Computed values

We ran PBE on tetragonal SnTiSr2O6 (space group #123) (keeping the Ba2TiSnO6 lattice) and found that its conduction-band effective mass is 0.69 m_e. When a sheet of BiSbSe3 is calculated with PBE, the conduction-band effective mass is 0.11 m_e. We ran PBE on SiGe (space group P3m1) (at 1 GPa) (remark: doubtful) and found that its conduction-band effective mass is 0.19 m_e. We ran LDA on trigonal AlInN2 (space group #156) and found that its conduction-band effective mass is 0.12 m_e. When CaSrSn2O6 (space group P4/mmm) is calculated with r2SCAN, the conduction-band effective mass is 0.24 m_e. When ScInSiGeO7 (space group P1) (-1.2% biaxial strain in the (001) plane) is calculated with PBE, the conduction-band effective mass is 0.44 m_e. We ran GLLB-SC on a sheet of SbCl3 and found that its conduction-band effective mass is 0.82 m_e. When monoclinic Zn2Hg3BeS6 (space group #8) is calculated with GLLB-SC, the conduction-band effective mass is 0.14 m_e. When a sheet of Sn3ZrS8 (under an in-plane biaxial strain of -1.2%) is calculated with PBEsol, the conduction-band effective mass is 0.33 m_e. We ran PBEsol on monoclinic AlSc3O6 (space group #8) and found that its conduction-band effective mass is 1.54 m_e. When tetragonal Ga4NP3 (space group #115) (+2.25% shear, axes [100] and [001]) is calculated with r2SCAN, the conduction-band effective mass is 0.14 m_e. We ran PBE+SOC on cubic GeSnO4 (space group #216) and found that its conduction-band effective mass is 0.30 m_e. When a sheet of PbBi2Te4 is calculated with PBEsol, the conduction-band effective mass is 0.09 m_e. When CaB2PtO6 (space group R-3) (+0.5% biaxial strain in the (10-10) plane) is calculated with PBE (remark: doubtful), the conduction-band effective mass is 2.81 m_e. We ran PBEsol on GaAl2N3 (space group P3m1) and found that its conduction-band effective mass is 0.27 m_e. When rhombohedral BiNaO2 (space group #166) ((10-10)-plane biaxial strain: +4.5%, cell clamped out of plane) is calculated with PBE, the conduction-band effective mass is 0.36 m_e.